Calculated properties

monoclinic hafnium(IV) oxide, S substitutional on O complexed with a Sc substitutional on Hf, charge +1, on the O site with 3 Hf at 2.04 to 2.14 Å, atom: O with 1 S at 1.70 Å, 2 Hf at 2.14 to 2.22 Å and 1 Sc at 2.27 Å, 1.7 Å from the defect
functional: r²SCAN
ground-state Bader charge of O: -1.19 e
Bader charge difference Δq of O (defective minus pristine crystal): 0.10 e